* Zr5AlPb2 (I4/mcm): r2SCAN states at the Fermi level 0.85 per eV per atom
* Ba2Pd4BiAs3 (P-4m2): r2SCAN electrons per atom (filled shells, Ba 5p) 6.0, band centre from the Fermi level (filled shells, Ba 5p) -13.35 eV, electrons per atom (filled shells, Pd 4d) 9.3, band centre from the Fermi level (filled shells, Pd 4d) -3.04 eV, electrons per atom (filled shells, Bi 6s) 1.8, band centre from the Fermi level (filled shells, Bi 6s) -11.11 eV
* Fr2AgF4 (Cmce, no. 64): r2SCAN Curie temperature 18 K, mean field temperature 72 K, Curie Weiss temperature 72 K, magnon bandwidth 89 meV
* β-TiCl3: r2SCAN+U+rVV10 shifted to the HSE06 gap theoretical onset above band gap 1.48 eV, onset of direct absorption at 10 per μm 4.05 eV, direct absorption at 589 nm 0.00 per μm, efficiency of an ideal solar cell 0.5 μm thick by direct absorption 2.0 %
* YNi4As2 (R-3m, no. 166): r2SCAN mean Bader basin volume (Y) 15.0 Å³, mean Bader basin volume (Ni) 11.7 Å³, mean Bader basin volume (As) 19.0 Å³
* K3VTe2Se2 (Fmm2, no. 42): r2SCAN+rVV10 distance to the next valence band 0.14 eV
* Y6Ag5Ga (Cmmm, no. 65): r2SCAN width of hyperbolic range 0.00 eV, mean interband ε2 from 800 to 2500 nm 31
* Pt4B (R-3m, no. 166): r2SCAN states at the Fermi level per eV per atom of its element (Pt 5d) 0.63, states at the Fermi level per eV per atom of its element (B 2p) 0.12
* Sr3AgAl3Ge2 (P-62m, no. 189): r2SCAN interband ε2 (3 eV) 14, interband ε2 (5 eV) 4.1
* MgGa2Al3 (C2/m, no. 12): r2SCAN absorption of a small sphere in water (400 to 700 nm) 3.4 μm²/μm³, absorption of a small sphere in water (700 to 1350 nm) 1.1 μm²/μm³
* DyTiGe (P4/nmm, no. 129): r2SCAN (remark: 4f moments left out) log moment slope with log volume 0.36, hydrostatic bulk modulus 93.6 GPa
* Ba4YCo3O12 (Cm, no. 8): r2SCAN+U hole mass (along b) 2.0 m_e, hole mass (at 10° from the normal to the ab plane) 5.6 m_e, hole mass (at 10° from a) 30 m_e
* C14H26CoO6 (P-1, no. 2): r2SCAN+rVV10 elastic constant (C45) 2.5 GPa, elastic constant (C46) 1.5 GPa, elastic constant (C56) 3.8 GPa
* Au3Ga2Bi (Pmmn, no. 59): r2SCAN theoretical band gap 0.00 eV
* W4Cr (I4/m): r2SCAN theoretical band gap with spin-orbit coupling 0.00 eV
* Ag4AuAl (Cmmm): r2SCAN field gradient Vzz (Al) -0.16 ×10²¹ V/m², field gradient's asymmetry (Al) 0.37, quadrupole coupling size (Al) 0.565 MHz, highest NQR line (Al) 0.165 MHz